Calculated properties

Crystal	Space group	Case	Theory	Remark	Result
WCr2P3	P-6m2	(11-20) surface plane, 7.8 Å thin film	DFT-r2SCAN	doubtful	density of states N(E) averaged over approximately E_F ± 0.2 eV 1.001 states/eV per atom
ordered Sn0.5Si0.5O2	Cmmm	(010) surface plane, 6.5 Å thin film	HSE06@PBE	-	computed minimum direct band gap 3.217 eV